First-principles data

Formula; Space group; System; Theory; Remark; E_f [eV]
HgCu2Br3I; Cm, monoclinic; neutral vacant bromine site (site 1 of 2), 35-atom supercell, elemental reference states; HSE06 hybrid DFT; doubtful: it includes the strain energy of another functional's geometry; 2.45
Ga5In2P6As; P1, triclinic; neutral vacant gallium site (site 1 of 5), 42-atom supercell, elemental reference states; DFT (PBEsol); doubtful; 3.98
Sc4CSe3; Cmmm; neutral Sc vacancy (12-fold site), 32-atom cell, from the pure elements; HSE06 hybrid DFT; doubtful: it includes the strain energy of another functional's geometry; 1.82
Ga12AgY3; P4/mmm, tetragonal; neutral silver-on-yttrium antisite (site 2 of 2), 32-atom supercell, elemental reference states; r2SCAN meta-GGA; -; 3.17